First-principles data

DFT-PBEsol gives the Pt$_{Ti}$ defect in tetragonal lead(II) titanate (space group #99) (1 in 6) an energy of substitution of 8.24 eV. r2SCAN+SOC predicts that the yttrium scandium sulfide YSc$_{2}$S$_{3}$ (space group #164) has a near-Fermi-level density of states (DOS, window half-width ≈ 0.2 eV) of 0.473 states/eV per atom.